Q: What does PBEsol give for the In_Ge defect (next to 1 Ge, 3 Rh and 5 Y) in Ge3 Rh1 Y3 in P1̄, no. 2 (1 of 12 replaced)?
A: The density of states within about 0.4 eV of the Fermi level is 0.603 states/eV per atom.

Q: What does HSE06 give for the Bᵢ[0] defect in B6 Sc1 V2 in P6/mmm, no. 191 (cell size N_atoms = 27)?
A: The density of states within about 0.4 eV of the Fermi level is 0.263 states/eV per atom.

Q: What does HSE06 give for the Au_Ag defect in Ag3 Te1 in Pm3̄m, no. 221 (1 of 24 replaced)?
A: The density of states within about 0.4 eV of the Fermi level is 0.190 states/eV per atom.

Q: What does PBEsol give for Co1 Fe16 Ni4 Pt11 in Cm, no. 8?
A: The density of states within about 0.4 eV of the Fermi level is 0.848 states/eV per atom, the spin polarisation near the Fermi level is -25.06 % and the largest spin moment on one atom is 2.838 μB.